single Ta atom on freestanding pristine monolayer 1H-WS2 by RPBE on r²SCAN+rVV10 geometries (remark: the same calculation in r2SCAN+rVV10 missed its lab check) -> transition-state energy for penetration relative to the free atom 0.82 eV
alpha-quartz silicon(IV) oxide, O monovacancy paired with Sn replacing Si (V_O–Sn_Si), spin-polarized, total moment 0 μB at charge state 0 and 1 μB at charge state -1 by r2SCAN meta-GGA (remark: this method missed its lab check) -> (−1/0) defect level above the top of the valence band 5.45 eV, (−1/0) defect level below the bottom of the conduction band 1.16 eV
amorphous InGaZnO4 generated with a cooling rate of 3 K/ps, O atom (bonded to 1 In, 2 Ga and 1 Zn; to 2 Ga and 1 Zn without the defect; 3.97 Å from the defect) at interstitial H (charge -1; as a hydroxyl; nearest metals Ga at 2.3 Å, Zn at 2.5 Å, Zn at 2.6 Å, In at 3.0 Å and Zn at 3.1 Å) by r2SCAN meta-GGA (remark: such values missed their lab check; a learned potential made the glass; it may ionize in a larger cell; metals trap two of the electrons, and in HSE06 such forms are almost never as stable as charge +1) -> ¹⁷O NMR quadrupolar coupling parameter C_Q -2.93 MHz, asymmetry parameter of the nuclear quadrupole interaction 0.32
gaseous GeCl2I2, name: dichlorodiiodogermane by PBE0-D3(BJ)//ωB97X-D3(BJ) (remark: not checked against measurements) -> adiabatic IP 9.42 eV, adiabatic EA 2.52 eV
peroxide-type STH defect (q = +2) in a-InGaZnO (In/Ga/Zn = 2/1/3), on atoms within a few angstroms of one oxygen site at the valence band top, originally bonded to zinc at 1.93 Å and indium at 2.04 and 2.07 Å by r2SCAN meta-GGA (remark: a learned potential made the glass; not checked against measurements, and a related check on crystals missed; a single hole may be bound too weakly; one site in one model; the holes would rather be in the valence band) -> U_eff 0.21 eV
reactant complex of the gas-phase reaction Hf(CH3O)3Cp + Si(OH)2(OSiH3)2 → Hf(OSi(OH)(OSiH3)2)(CH3O)2Cp + CH3OH, singlet; second reactant: a molecular model of a geminal silanol; surface modeled: silica by PW6B95-D3(BJ)//ωB97X-D3(BJ) (remark: not checked against measurements) -> relative enthalpy ΔH at 298 K (isolated reactants taken as zero) -71.2 kJ/mol
clean p(2×2)-reconstructed Si0.5Ge0.5(100) surface with asymmetric dimers, C atom (in C2H5; bonded to 3 H and C) of reacted AlEt3 (split into C4H10Al (on Ge) and C2H5 (on Si)), areal coverage of 0.82 per square nanometer by r²SCAN on r²SCAN+rVV10 geometries (remark: one random arrangement of the alloy; other products may be lower) -> ground-state q_Bader(C) -0.01 e, Bader charge on core-ionised C, counting the hole's positive charge -1.12 e, Bader electrons gained by the adsorbate upon core-hole creation (overestimates the charge transfer) 0.18
an isolated pair of neutral Mo and Hf atoms, lowest electronic state found, relative to the separate atoms by scalar-relativistic ωB97M-V (remark: not checked against measurements; lacks spin-orbit coupling, which matters here) -> potential energy of interaction with the atoms 1.8 Å apart 0.814 eV, potential energy of interaction with the atoms 2 Å apart -1.663 eV, potential energy of interaction with the atoms 2.2 Å apart -1.861 eV
α-gallium mononitride, Hg replacing Ga (Hg_Ga), defect charge -1, concentration 1e20 cm⁻³, carrier-phonon scattering not included by r²SCAN + T-matrix and Boltzmann transport (remark: this method missed its lab check on dopants that give free carriers) -> ⟨τph-def⁻¹⟩ at 1 THz (mass difference only) 0.19 ns⁻¹, ⟨τph-def⁻¹⟩ at 1.5 THz (mass difference only) 1.2 ns⁻¹, ⟨τph-def⁻¹⟩ at 2 THz (mass difference only) 5.6 ns⁻¹, ⟨τph-def⁻¹⟩ at 3 THz (mass difference only) 120 ns⁻¹, ⟨τph-def⁻¹⟩ at 4 THz (mass difference only) 73 ns⁻¹, ⟨τph-def⁻¹⟩ at 6 THz (mass difference only) 33 ns⁻¹
Ge–H bond oxidation by peracetic acid (PAA) in water for the GeH2(SiH3)-H cluster model of SiGe, +3 explicit H2O, 1 M etchant, 1-step oxidation by PBE0-D3(BJ)/SMD//B3LYP-D4 (remark: this method missed its lab check; B3LYP-D4 and ωB97M-V disagree, so the saddle may be misplaced; ωB97M-V's barriers for Ge and SiGe are far above those from measured etch rates) -> Gibbs free energy of activation ΔG‡ at 25 °C for the greatest climb from the reactants or any previously reached minimum 105.1 kJ/mol, log10 k (Eyring, per bond, k in s⁻¹, 25 °C, 1 M etchant) -5.6
single Al atom on freestanding InSe monolayer with one Se vacancy in the top Se layer, relaxed adsorption geometry, approach from above by r²SCAN+rVV10 -> Bader partial charge of aluminum 0.73 e, Hirshfeld-partitioned spin magnetization on Al 0.07 μ_B, total magnetization 1 μ_B, minimum Al–Se separation 2.66 angstrom
gas-phase reaction TiMe4 + H2O → TiMe3(OH) + CH4 by transition-state theory on r²SCAN-D4//PBE0-D3(BJ) (remark: not checked against measurements; the barrier from the reactants' complex may be much higher) -> lg(k′/s⁻¹) at 200 °C and 100 Pa coreactant partial pressure, pseudo-first-order 2.3, lg(k′/s⁻¹) at 300 °C and 100 Pa coreactant partial pressure, pseudo-first-order 2.4, lg(k′/s⁻¹) at 400 °C and 100 Pa coreactant partial pressure, pseudo-first-order 2.5